DFT results

In on Cd's site in Cd2(SO4)(OH)2 (C2/c) (in the growth that favours it most) was studied in r2SCAN with HSE06 band edges (remark: further charges may be stable), where its E$_{form}$ (E$_{F}$ at midgap) equals -0.20 eV.
Ti$_{7}$Ca$_{2}$O$_{16}$(2$\bar{1}$$\bar{1}$3) (R$\bar{3}$) (5 O termination above 3 O) was studied in r2SCAN, where its energy of filled surface states above the top of the valence band equals 0.11 eV and its average surface stress (f$_{xx}$ + f$_{yy}$)/2 (positive in tension) equals 3.0 N/m.